Simulation summary

crystal	symmetry	system	functional	remark	calculated band gap at a rigid opening of 1.05 Å [eV]	calculated band gap at a rigid opening of 1.4 Å [eV]	calculated band gap at a rigid opening of 1.9 Å [eV]	calculated band gap at a rigid opening of 2.6 Å [eV]	calculated band gap at a rigid opening of 3.6 Å [eV]
cubic CdS	F-43m, no. 216	cleavage fracture on (110) planes, cadmium and sulfur in the top layer of each fracture surface, split between planes spaced 2.08 Å apart	r2SCAN meta-GGA	on a k-mesh that may miss the band edges	1.37	1.35	1.34	1.37	1.42